{"formula": "gas-phase abstraction NbH3Cp2 + H → NbH2Cp2 + H2", "xc": "r2SCAN-D4//ωB97X-D3(BJ)", "remark": "the same calculation in ωB97M-V missed its lab check on transition metals' reaction enthalpies", "enthalpy change of the reaction at 298 K [kJ/mol]": -175.6}